Calculations on WSi2 [I4/mmm] (C11b structure, in shear on (001) along [110], other stresses relaxed) with DFT-r2SCAN yield a minimum Si–Si distance at maximum stress among atoms that are neighbors in the unstrained crystal of 2.36 Å, a length of the longest original Si–Si bond at the stress maximum of 3.11 Å, a d_min(W–Si) at peak stress (neighbor pairs of the unstrained lattice) of 2.42 Å and a length of the longest original W–Si bond at the stress maximum of 3.00 Å. Calculations on the Σ17 (410)[001] symmetric tilt grain boundary in diamond-cubic Si with DFT-r2SCAN yield a r_min(Si–Si) of 2.30 Å.